First-principles data

At the DFT-r2SCAN level, CaYCo in Cmcm, no. 63 (ferromagnetic order) shows a D(E) averaged from about 0.4 eV below to about 0.4 eV above EF of 0.842 states/eV per atom, an electron spin polarization in an energy window around EF of -17.66 % and a maximum site-projected spin moment of 1.394 μB. At the DFT-r2SCAN level, B2 FeSi shows a D(E) averaged from about 0.2 eV below to about 0.2 eV above EF of 0.284 states/eV per atom. At the PET-OMat-S (machine-learned potential) level, AgIn4I5 in R-3m shows a minimum optical phonon frequency ω_min at the Γ point (imaginary modes negative) of 17.38 cm-1. At the vdW-DF3-opt2 level, BeAg2GeS4 in I-42m, no. 121 shows a formation energy per atom of -0.48 eV per atom. According to WC, RuCuAl2 in P4/mmm, no. 123 has a bulk modulus B of 168 GPa. According to SevenNet-l3i5 (machine-learned potential), Cd3BeTe4 in R3m, no. 160 has a mean atomic volume of 33.0 Å^3/atom. According to DFT-PBEsol, Ge3Sn4C3 in R3m, no. 160 (P = 10 GPa) has a mean atomic volume of 17.0 Å^3/atom. According to DFT-r2SCAN, La2ZrSn2 in Immm, no. 71 has a bulk modulus B of 64 GPa.